Calculated properties

## NaFeSO4F (P-1), Se substituting for O (site 4 of 4), 1 in 16
r2SCAN+rVV10 results
net μ_spin per cell: 0.000 μ_B
maximum atom-resolved spin moment: 3.502 μ_B

## RbClF (I4/mmm), neutral vacant fluorine site, 30-atom cell
SOGGA results
net μ_spin per cell: 1 μ_B
maximum atom-resolved spin moment: 0.442 μ_B

## Sc3RuAl3Sn2 (P-62m)
r2SCAN+rVV10 results
E_form: -0.7 eV/atom

## cubic BaFeO3, gallium-on-iron substitution, 1 in 7
HSE06 results
DOS near E_F (about ±0.4 eV): 0.124 states/eV per atom
degree of spin polarisation around E_F: 28.88 %
net μ_spin per cell: 23 μ_B
maximum atom-resolved spin moment: 3.453 μ_B